{"compound": "BiAg5Te6", "space_group": "C2/m, No. 12", "method": "MACE-MPA-0 (machine-learned potential)", "formation energy from the elements [eV atom⁻¹]": -0.07}